reaction Ir(EtCp)(chd)* → Ir(chd)* + (EtCp)* on Ir(211) precovered with 7.7 O per nm², 1.82 nm² cell, chd: 1,3-cyclohexadiene / harmonic transition-state theory on RPBE//rev-vdW-DF2 (remark: an adsorbate's ring lies on the surface, and has nearly left its metal; the barrier may be too high, as the path starts above the reactants' lowest state; may be too fast, as any rise to the separated fragments isn't counted; the reactant is unbound in this method, so this means little) / log10 k_fwd (s⁻¹) at 200 °C 11.5 / log10 k_fwd (s⁻¹) at 300 °C 11.9 / log10 k_fwd (s⁻¹) at 400 °C 12.2
scission of surface-bound CHCH(CH)O into surface-bound CHCHO and CH on Rh(100) / harmonic transition-state theory on r2SCAN+rVV10//rev-vdW-DF2 (remark: the same calculation in rev-vdW-DF2 missed its lab check on barriers) / log10 k_fwd (s⁻¹) at 200 °C 9.2 / log10 k_fwd (s⁻¹) at 300 °C 10.0 / log10 k_fwd (s⁻¹) at 400 °C 10.5 / log₁₀(k_−1/s⁻¹), reverse step, per site with θ = 1 for each reacting adsorbate, T = 300 °C -6.1
the reaction MoCp2Cl2* + H* → MoCp2Cl* + HCl* on Mo(110) / harmonic transition-state theory on r2SCAN+rVV10//rev-vdW-DF2 (remark: the same calculation in rev-vdW-DF2 missed its lab check on barriers; the barrier may be far too high, as the path may not begin at the reactant's lowest pose; the path's real top is probably higher; probably too high; only an estimate, as no saddle converged) / log10 k_fwd (s⁻¹ per site, unit coverages) at 200 °C -19.0 / log10 k_fwd (s⁻¹ per site, unit coverages) at 300 °C -13.0 / log10 k_fwd (s⁻¹ per site, unit coverages) at 400 °C -8.7
reaction Ru(CH3)Cp(CO)2* → Ru(cyclo[CCHCHCHCH])(CH3)(CO)2* + H* on Ru(0001) precovered with 6.3 CH3 per nm², in-plane cell area 1.59 nm² / harmonic transition-state theory on RPBE//rev-vdW-DF2 (remark: the layer rearranges into a higher form than its reference, and a lower one may exist; the search may have missed a lower arrangement of the layer; may be too fast, as any rise to the separated fragments isn't counted; the reactant is unbound in this method, so this means little) / log10 k_fwd (s⁻¹) at 200 °C 6.4 / log10 k_fwd (s⁻¹) at 300 °C 7.6 / log10 k_fwd (s⁻¹) at 400 °C 8.4